Computed values

Q: What does r2SCAN give for the neutral As vacancy (site 1 of 4) in Al5InAs6 (R3, rhombohedral) (24-atom supercell)?
A: The average nearest-neighbor outward relaxation at the defect site is -0.186 Å and the maximum atomic displacement in the host lattice is 0.290 Å.

Q: What does r2SCAN give for a neutral C antisite on the N site in Mo3ZrC2N2 (C2/m, monoclinic) (32-atom supercell)?
A: The average nearest-neighbor outward relaxation at the defect site is -0.011 Å and the maximum atomic displacement in the host lattice is 0.054 Å.

Q: What does r2SCAN give for the neutral Y vacancy in In3Pt2Y2 (C2/m, monoclinic) (28-atom supercell)?
A: The average nearest-neighbor outward relaxation at the defect site is -0.030 Å and the maximum atomic displacement in the host lattice is 0.220 Å.

Task: estimate the r2SCAN result for the neutral Rb vacancy in Ag3RbTe2 (P-3m1, trigonal) (36-atom supercell).
Answer: average nearest-neighbor outward relaxation at the defect site -0.036 Å and maximum atomic displacement in the host lattice 0.055 Å

Q: What does r2SCAN give for a neutral Ti-on-Ni antisite (next to 12 Ni) in TiNi7 (Fm-3m) (32-atom cell)?
A: The average nearest-neighbor outward relaxation at the defect site is 0.024 Å and the maximum atomic displacement in the host lattice is 0.024 Å.

Q: What does r2SCAN give for the neutral Mg vacancy (next to 2 In and 10 Mg) in InMg8 (I4/mmm, tetragonal) (27-atom supercell)?
A: The average nearest-neighbor outward relaxation at the defect site is -0.022 Å and the maximum atomic displacement in the host lattice is 0.121 Å.

Task: estimate the r2SCAN result for the neutral Sb vacancy in In7As5Sb2 (Immm, orthorhombic) (28-atom supercell).
Answer: average nearest-neighbor outward relaxation at the defect site 0.061 Å and maximum atomic displacement in the host lattice 0.209 Å

Q: What does r2SCAN give for a neutral N vacancy (site 2 of 5) in Nb5WCN5 (Cm) (36-atom cell)?
A: The average nearest-neighbor outward relaxation at the defect site is 0.009 Å and the maximum atomic displacement in the host lattice is 0.035 Å.

Task: estimate the r2SCAN result for a neutral Ga antisite on the In site in GaInNb4B2 (P-6m2, hexagonal) (32-atom supercell).
Answer: average nearest-neighbor outward relaxation at the defect site -0.021 Å and maximum atomic displacement in the host lattice 0.044 Å

Task: estimate the PBEsol result for a neutral Ge vacancy (site 3 of 3) in Sn2Ge3SSe4 (Cm) (30-atom cell).
Answer: average nearest-neighbor outward relaxation at the defect site 0.079 Å and maximum atomic displacement in the host lattice 0.207 Å

Task: estimate the r2SCAN result for the neutral Ag vacancy in AgPd3 (Cmmm, orthorhombic) (32-atom supercell).
Answer: average nearest-neighbor outward relaxation at the defect site -0.053 Å and maximum atomic displacement in the host lattice 0.091 Å

Task: estimate the r2SCAN+D3(BJ) result for the neutral Te vacancy (site 1 of 3) in Ga8Te3Se4S (Pm, monoclinic) (32-atom supercell).
Answer: average nearest-neighbor outward relaxation at the defect site -0.158 Å and maximum atomic displacement in the host lattice 0.491 Å